Within HSE06, a statistically disordered mixed crystal of Cu₂HgSiSe₀.₄₁₇S₃.₅₈₃ in Pmn2₁, no. 31 is found to have a calculated bowing constant of the band gap of -0.02 eV.

Within HSE06, a statistically disordered mixed crystal of Bi₀.₇₃₃Sb₁.₂₆₇Te₃ in R-3m, no. 166 is found to have a calculated bowing constant of the band gap of 0.11 eV.